At the HSE06 level, Ca3MoO6 [P21/c, #14] shows a ΔHf of -2.71 eV/atom.
At the r²SCAN level, Ca7V3N9 [P21] shows a volume per atom of 14.3 Å³ per atom.
At the r²SCAN level, Zr8O3N2 [C2/m, #12] shows a ΔHf of -1.93 eV/atom.
According to r2SCAN+rVV10, Sc3ZnO [Pm-3m, #221] has a magnetic moment per atom of 0.00 μB/atom.
At the r²SCAN level, the (0001) surface of ThHfN2 [R-3m] shows an E_vac − EF of 3.14 eV.
According to r2SCAN+rVV10, a neutral Te vacancy in K2TeSe2 [Cmc21] (Te-rich) has a formation energy E_f of 1.15 eV.
According to r2SCAN+U, Tl2Fe2HfMo6O24 [P-1, #2] has a bulk modulus B of 21 GPa.
At the r²SCAN level, a (112)-oriented surface of MnFeSn4 [I422, #97] shows a surface energy per unit area of 0.76 J/m².
At the r²SCAN level, a (013)-oriented surface of Sc7Pt2S2 [Imm2, #44] shows a surface energy per unit area of 1.08 J/m².
According to r2SCAN+rVV10, cubic Laves phase CaPt2 has a volume per atom of 18.4 Å³ per atom.
At the r2SCAN+rVV10 level, Ta4Fe4Si7 [I4/mmm, #139] shows a calculated density of 9.75 g cm⁻³, a formation energy ΔEcp relative to the most competing phases of -13 meV atom⁻¹, a cohesion energy of 6.28 eV/atom and a DOS at the Fermi level of 0.45 per eV per atom.
At the r²SCAN level, Hf2ZrGe2 [P4/mbm] shows a surface energy of the most stable facet and termination of 1.72 J/m².
According to DD-RSH-CAM with spin-orbit coupling, Cs3In2Cl9 [R-3c, #167] has a calculated energy by which the lowest direct gap exceeds the band gap with the DD-RSH-CAM functional of 0.00 eV.
According to r²SCAN, Cu4P3Se4 [P-1, #2] has a calculated density of 4.98 g cm⁻³, a formation energy ΔEcp relative to the most competing phases of 7 meV atom⁻¹ and a cohesion energy of 3.45 eV/atom.
At the an optimally tuned hybrid (PBE-based) level, RbYZnS3 [Cmcm] shows a short-range HFX fraction αSR (tuned) of 33.7 % and a quadratic spread of the Wannier function used to tune the functional of 2.30 Å².
At the RPBE level, the (110) surface of TiW2Re [F-43m] shows a H adsorption energy (RPBE) of -0.828 eV.
At the HSE06 level, MnSnI4 [C2/m] shows a calculated Eg of 2.61 eV.
According to HSE06, Al2SnS4 [Cccm, #66] has a calculated smallest valence-to-conduction band separation at the same k-point of 2.60 eV.
According to r²SCAN, CaCo2Ge2 [I4/mmm, #139] has a ΔHf of -0.40 eV/atom.
At the HSE06 level, CaGe4O9 [C2, #5] shows a calculated Eg of 5.18 eV.
At the HSE06 level, LiGeBO4 [I-4, #82] shows a calculated Eg of 6.81 eV.
According to r2SCAN+U, Na2Mn3O7 [P-1] (remark: the magnetic order is undecided) has a largest atomic magnetic moment of 2.60 μ_B, a saturation magnetisation μ_0M_s of 0.76 T and an energy of the lowest non-ferromagnetic order relative to the ferromagnetic state of 0.0 meV per magnetic atom.
At the r2SCAN+rVV10 level, ScTaC [P-3m1] shows a volume per atom of 15.3 Å³ per atom.
At the r2SCANh level, PbZn12Si5O24 [P1, #1] shows a magnetic moment per atom of 0.00 μB/atom.
According to r²SCAN, Sc3CrO6 [R-3, #148] has a calculated Eg of 2.86 eV.
At the r²SCAN level, a (10-11)-oriented surface of LaGdO2 [R-3m, #166] shows an E_vac − EF of 2.58 eV.
At the r²SCAN level, CuAu8 [I4/mmm, #139] shows a modulus of elasticity in shear of 21 GPa and a modulus of elasticity in tension of 59 GPa.
According to r²SCAN, Fe6CoGe [R-3m, #166] has a volume per atom of 11.8 Å³ per atom.
According to r²SCAN, a (100)-oriented surface of Tb3InC [Pm-3m, #221] has a surface energy per unit area of 1.20 J/m².
According to DD-r2SCANH with spin-orbit coupling, AgCd2GaSe2S2 [Cm] has a calculated Eg of 1.21 eV.
According to HSE06, ScInS3 [I41/amd, #141] has a ΔHf of -1.39 eV/atom.
According to HSE06 with spin-orbit coupling, CuIn3As2Se2 [P-4m2, #115] has a difference between the direct and fundamental band gaps (HSE06+SOC) of 0.00 eV and a spin–orbit lowering of the HSE06 gap Eg of 0.09 eV.